Gd1 O4 V1 (I41/amd, no. 141)
functional: DFT (PBE)
magnetic moment: 1.17 μB/atom

Co1 Ru1 (Pm-3m, no. 221)
functional: r2SCAN meta-GGA
magnetic moment: 2.07 μB/atom

hexagonal Gd2O3 (P-3m1)
functional: DFT (PBEsol)
magnetic moment: 2.80 μB/atom

FeNiO4, sheet
functional: DFT-LDA
magnetic moment: 0.33 μB/atom